First-principles data

Compound	Symmetry	Case	Functional	Remark	Defect formation enthalpy ΔHf [eV]
Ba3YSb3	C2/c	neutral vacant Y site, 28-atom cell, from the pure elements	r2SCAN+SOC	doubtful: it includes the strain energy of another functional's geometry	4.35
Ge11Si	P-4m2	neutral vacant Ge site (site 5 of 6), 48-atom cell, Ge-rich	PET-OMat-S (machine-learned potential)	-	2.34